First-principles data

| Formula | Case | Theory | Remark | Result |
|---|---|---|---|---|
| Sc-doped wurtzite AlN with Sc on 8.33% of cation sites | (0001)-oriented film at -3% biaxial strain, single Al₄₄Sc₄N₄₈ special quasirandom structure, monodomain | r2SCAN | not checked against measurements | e33 1.06 C m⁻²; e31 -0.76 C m⁻²; e15 -0.51 C m⁻²; effective e31 of a clamped film -1.07 C m⁻² |
| polar orthorhombic (Pca21) Hf0.5Zr0.5O2 with uncompensated vacancies on 3.12% of the O sites | stress-free, one quasi-random Hf16Zr16O62 cell, uniform polarization reversal through the tetragonal structure | PBEsol | not checked against measurements | ferroelectric switching energy barrier 62.7 meV per formula unit; ΔE(reversed − initial), same dopant site occupancy 0.8 meV per formula unit; P_s along c (ΔP/2) 56.5 μC/cm2 |